Computed values

cubic SeZn, vacant Se site complexed with an interstitial H atom (Va$_{Se}$–H$_{i}$), C2v-symmetric defect, net charge -1 by RPBE at r2SCAN's lattice (remark: the cell may be too small) → ⟨d(H–Zn)⟩ (defect H, 2 neighbors, 64-site cell, 1 k-point) 1.710 Å